HSE06 ΔSCF gives a Si atom (bonded to 1 O at 1.71 Å and 2 Si at 2.45 Å; 0.0 Å from the defect's centre; at the Si/SiO2 interface at the channel's lower face) at a Si dangling bond (backed by two Si and one O) (charge -1; at the Si/SiO2 interface at the channel's lower face) in a stack of HfO2/SiO2:N/Si(001) (remark: atoms' shifts narrowly missed their lab check; one small model of the interface; the frozen core made Si's shifts 12% too large in test molecules) a Si 2p binding energy shift with respect to the same atom without the defect of -1.63 eV. HSE06-D3(BJ)//r²SCAN+rVV10 predicts that the reaction O-H* + butanal → O-(butanal·H)* on amorphous HfO2 film surface with an areal OH density of 6.7/nm² (1.19 nm² cell) (remark: not checked against measurements; includes a surface proton's move; one patch of a glass that a learned potential made; other bonds change too) has a reaction energy before product desorption, relative to the separated reactants of -0.75 eV. HSE06-D3(BJ)//r²SCAN+rVV10 gives the etch step (*Si)SiCl3 + HF(g) → *SiH + SiCl3F(g) (HF breaking the last Si-Si back bond) on Si(111), with one H on each top Si atom (1.15 nm² cell) (remark: r2SCAN+rVV10 missed its lab check on barriers) an E(TS) − E(adsorbed state) of 2.03 eV, a ΔE_TS (relative to the separated reactants) of 1.84 eV and a reverse barrier from the adsorbed products of 2.70 eV. HSE06 predicts that V_Al in alpha-alumina (charge +2, spin 3/2, about C1 symmetry, nucleus: O with 3 Al at 1.87 to 1.93 Å, with the most spin, mean of 2 alike) (remark: a lower, rearranged state exists; the state is in doubt) has an a_iso(¹⁷O) of -16.8 MHz, an anisotropic ¹⁷O hyperfine coupling constant b (A∥ = a + 2b) of -40.9 MHz, a ¹⁷O nuclear quadrupole coupling e²Qq/h of -13.2 MHz, an asymmetry of the EFG tensor of 0.21, a Voronoi spin population of the atom of 0.791 electrons and a s-projected spin magnetization within the atom's PAW sphere of 0.012 electrons. LDA on r²SCAN geometries gives the embedded four-layer slab with hexagonal stacking on (111) in aluminum (space group Fm-3m, cubic) (both faces together) (remark: not checked against measurements) a planar fault energy of 297 mJ/m². scalar-relativistic Hartree-Fock gives the isolated neutral Se–Rb diatomic system (lowest electronic state found, relative to the separate atoms) (remark: not checked against measurements) a pair potential V(r) at r = 0.7 Å of 635.2 eV, a pair potential V(r) at r = 0.8 Å of 388.3 eV, a pair potential V(r) at r = 0.9 Å of 252.1 eV, a pair potential V(r) at r = 1 Å of 169.6 eV, a pair potential V(r) at r = 1.1 Å of 115.3 eV and a pair potential V(r) at r = 1.2 Å of 78.63 eV. r2SCAN predicts that In-doped zinc-blende Ga0.75Sc0.25N (4.17% of cations replaced) (stress-free, one quasi-random Ga34Sc12In2N48 cell) (remark: the same calculation in HSE06 missed its lab check) has a calculated bandgap (counting any defect levels) of 2.64 eV. r²SCAN+rVV10 gives the reaction O-SiH2I* + H → O-SiH2* + HI (ligand's removal by a hydrogen atom; following O-H* + SiH2I2 → O-SiH2I* + HI; the grafted Si is bonded to one O of the surface) on α-cristobalite SiO2(101) at a hydroxyl coverage of 4.9 nm⁻² (one OH per silanol Si) (1.63 nm² cell) (remark: no other adsorption site was searched) a ZPE correction to the pre-reaction adsorption energy of 0.02 eV.